{"formula": "aqueous [Cu(C2H7NO)2]⁺", "case": "linear, singlet, ligand bound by 2 amine N, protonated at alcohol O ×2; ligand, in any protonation state: ethanolamine", "xc": "ωB97M-V/SMD//B3LYP-D4 with no outer waters", "lowest Wiberg bond order from Cu to the ligand's amine N": 0.26, "highest Wiberg bond order from Cu to the ligand's amine N": 0.27}